{"compound": "isolated Na atom on free-standing monolayer octahedral (1T) PtSe2 with one Pt site vacant", "method": "HSE06+rVV10 on r²SCAN+rVV10 geometries", "remark": "the same calculation in r2SCAN+rVV10 missed its lab check; a much deeper state that heals the lattice may be missing", "binding energy (at its deepest site, against the free atom, positive if bound) [eV]": 2.58, "energy relative to an adatom on the pristine sheet (at its deepest site) [eV]": -0.97}
{"compound": "ZnSe", "space_group": "F-43m", "system": "60° perfect dislocation, slip vector 1/2⟨110⟩ on (111), dislocation line ∥ ⟨110⟩, minimum-energy core of those found, 19 Å between the two cores of the dipole", "method": "r²SCAN", "remark": "not checked against measurements; the cell has little or no gap, so it may not be converged; a split core, whose energy depends on the cell", "line energy (core and elastic parts, mean of the Se and Zn cores) [eV/Å]": 0.765}
{"compound": "bare Ru(0001)", "system": "reacted COS (split into CO (on Ru) and S (on Ru)), coverage 0.99 per nm²", "method": "r²SCAN on r²SCAN+rVV10 geometries", "remark": "other products may be lower", "work function with the adsorbate [eV]": 5.32}
{"compound": "CoSi2-on-CoSi2(111) thermal ALD (Si termination, (TMEDA)CoCl2 first, SiH4 second)", "system": "doses: 10 Pa for 2 s then 100 Pa for 10 s, with 5 s purges, tmeda: tetramethylethylenediamine", "method": "a mean-field microkinetic model on optB88-vdW//rev-vdW-DF2 (worse than guessing on published processes)", "remark": "this model missed its lab check; growth from the precursor alone may be false; the precursor already loosens a ligand as it lands; the model has no sink for the precursor's carbon, so any that stays limits growth; no sign that the precursor is stable; some by-products' volatility is assumed; saturation is unsure, as dense layers rebuild the surface; a dose's limit may be the assumed depth at some temperatures", "highest temperature of the ALD window (scanned from 50 to 400 °C) [°C]": 400}
{"compound": "amorphous HfOF2", "system": "ligand transfer F* + SiCl4 → Cl* + SiFCl3, which hands Cl to a top Hf atom (originally bonded to 6 F), 1.39 nm² cell", "method": "RPBE//r²SCAN+rVV10", "remark": "r2SCAN+rVV10 missed its lab check on barriers; a higher saddle may lie on the way; one site of one small amorphous model", "activation barrier (from the adsorbed state) [eV]": 0.75, "transition-state energy (relative to the separated reactants) [eV]": 1.45, "reverse barrier (from the adsorbed products) [eV]": 1.32, "overall barrier (largest rise from any state to a later one, desorption included) [eV]": 1.45}
{"compound": "monoclinic Ga2O3", "system": "point defect Zn_Ga, charge +1, spin 1, on the Ga site with 4 O at a mean 1.84 Å, about Cs symmetry, nucleus: Ga with 4 O at 1.81 to 1.91 Å, 1.91 Å from the atom with the most spin, mean of 2 alike", "method": "DD-PBE0 on HSE06 geometries", "quadrupole coupling eQVzz/h of ⁶⁹Ga [MHz]": 31.3, "net spin on the atom (in its Voronoi cell) [electrons]": -0.006}
{"compound": "transition state of the gas-phase protolysis Ni(CH2CHCH2)Cp + CH3OH → Ni(CH2CHCH2)(CH3O) + CpH", "system": "singlet pathway", "method": "ωB97X-D3(BJ)", "magnitude of the imaginary frequency [cm-1]": 880, "total Hirshfeld charge on the first reactant's atoms [e]": 0.12}
{"compound": "monoclinic Hf0.5Zr0.5O2 (P21/c) alloyed with Ti at 6.25% of the metal sites", "system": "0 GPa, Hf15Zr15Ti2O64 quasirandom supercell, single configuration", "method": "r²SCAN+rVV10", "remark": "not checked against measurements", "shortest edge of the pseudocubic cell [Å]": 5.091, "middle edge of the pseudocubic cell [Å]": 5.188, "longest edge of the pseudocubic cell [Å]": 5.266}
{"compound": "hydrogenated amorphous silicon carbide (a-SiC:H, 42 at.% H, Si40C44H60 cell)", "system": "reaction Si-Si + HCl → Si-Cl + H-Si of one molecule with one Si-Si bond, local geometry of one site picked for a low-lying saddle point: 2.4 Å bond from the attacked Si (bound to 3 C, 1 Si) to the leaving Si (bound to 3 C, 1 Si, angles to the bond 96°, 101° and 118°)", "method": "r²SCAN+rVV10", "remark": "barely checked against measurements; the glass is a bond-switching model; probably about 0.2 eV too low, to judge by coupled cluster on molecules", "transition-state energy (relative to the free gas and the empty glass) [eV]": 0.26, "activation barrier (from the molecule's lowest state beside the bond) [eV]": 0.58}
{"compound": "bare TiN(100) slab", "system": "reaction OctSH → C8H17S* + H* (by S-H scission, with the H going to the surface's N; OctSH = 1-octanethiol), 1.78 nm² periodic slab, gas held at 10 Pa", "method": "transition-state theory on optB88-vdW//r²SCAN+rVV10", "remark": "r2SCAN+rVV10 missed its lab check on sticking probabilities; the product can fall back, so it assumes a further step that takes 1 s", "log10 of the net rate per site in s⁻¹, ignoring competing reactions (150 °C)": -1.0, "log10 of the net rate per site in s⁻¹, ignoring competing reactions (250 °C)": -1.8, "log10 of the net rate per site in s⁻¹, ignoring competing reactions (350 °C)": -4.0, "log10 of the net rate per site in s⁻¹, ignoring competing reactions (450 °C)": -5.6}
{"compound": "InGaZnO4", "space_group": "P2/m", "system": "H migration by the interstitial mechanism, with its cations ordered, path: the lowest for long-range travel along one line, charge +1", "method": "r²SCAN", "remark": "a rival form or path lies close; not checked against measurements", "migration barrier at a hydrostatic volume change of -1.5% [eV]": 0.364, "migration barrier at a hydrostatic volume change of +1.5% [eV]": 0.381, "migration barrier at -2% biaxial strain in the (001) plane [eV]": 0.255, "migration barrier at +2% biaxial strain in the (001) plane [eV]": 0.432, "migration barrier at -1% strain under uniaxial stress along [100] [eV]": 0.352, "migration barrier at +1% strain under uniaxial stress along [100] [eV]": 0.395}
{"compound": "otherwise H-covered GaN(0001), with one Al atom in the nearest like top site that isn't bonded to the site", "system": "reaction NH2* + H* → NH3(g) (recombinative desorption) at two neighbouring top atoms (Ga-NH2 and Ga-H), H on three top atoms in four, 1.05 nm² cell", "method": "ωB97M-V//r²SCAN+rVV10", "remark": "r2SCAN+rVV10 missed its lab check on barriers; the surface rearranged as it relaxed", "activation barrier (from the start of the path) [eV]": 1.95, "reverse barrier (from the adsorbed products) [eV]": 0.70, "overall barrier (largest rise from any state to a later one, desorption included) [eV]": 3.20}
{"compound": "bare W(110)", "system": "reaction C5H7O2* + NH3 → Hacac + NH2* at a full inhibitor layer of acetylacetone (enol) (bound by Hacac → C5H7O2* + ½ H2; 2.7 per nm²), 1.48 nm² cell", "method": "rev-vdW-DF2//r²SCAN+rVV10", "remark": "r2SCAN+rVV10 missed its lab check on layers' densities and losses", "activation barrier (from the adsorbed state) [eV]": 0.88, "transition-state energy (relative to the separated reactants) [eV]": 0.52, "reaction energy (from the separated reactants to the adsorbed products) [eV]": 0.20, "reaction energy (from the separated reactants to the separated products) [eV]": 1.67, "desorption energy of the gaseous product [eV]": 1.47}
{"compound": "amorphous In-Zn-O with In:Zn = 5:1", "system": "O atom (neighbours In at 2.05 Å (which has 4 O), In at 2.07 Å (5 O), In at 2.11 Å (5 O); 2.75 Å from the defect) at an O vacancy (charge 0; the missing O was bonded to 3 In; nearest metals In at 1.9 Å, In at 2.5 Å, In at 2.5 Å, In at 3.1 Å and In at 3.3 Å)", "method": "r²SCAN", "remark": "such values missed their lab check; a learned potential made the glass; it may ionize in a larger cell", "quadrupole coupling C_Q of ¹⁷O [MHz]": 4.87, "field-gradient asymmetry η": 0.15}
{"compound": "transition state of the gas-phase oxidative addition Mo(CH2CHCH2)Cp(CO) + H2 → MoH2(CH2CHCH2)Cp(CO)", "system": "elementary reaction 2 of 2 in the spin-singlet route", "method": "ωB97X-D3(BJ)", "H-H distance (bond that the reaction breaks) [Å]": 1.28, "H-H Mayer bond order (bond that the reaction breaks)": 0.18, "Mo-H distance (shorter bond that the reaction forms) [Å]": 1.68, "Mo-H Mayer bond order (shorter bond that the reaction forms)": 0.66, "Mo-H distance (longer bond that the reaction forms) [Å]": 1.69, "Mo-H Mayer bond order (longer bond that the reaction forms)": 0.65}
{"compound": "thermal ALD of IrSi on Si-terminated IrSi(011) (axes b < a < c) from IrCp(CO)2, then SiCl4, then H2", "system": "doses: 10 Pa for 2 s then 100 Pa for 10 s then 100 Pa for 10 s, with 5 s purges", "method": "a mean-field microkinetic model on r²SCAN+rVV10//rev-vdW-DF2 (worse than guessing on published processes)", "remark": "this model missed its lab check; growth from the precursor alone may be false; the precursor already loosens a ligand as it lands; the model has no sink for the precursor's carbon, so any that stays limits growth; no growth of IrSi; that may be false, as this functional puts deposition too far uphill; not yet steady", "net Ir growth per cycle (200 °C) [atoms/nm²]": 0.00, "net Si growth per cycle (200 °C) [atoms/nm²]": 0.00, "net Ir growth per cycle (300 °C) [atoms/nm²]": 0.015, "net Si growth per cycle (300 °C) [atoms/nm²]": 0.025}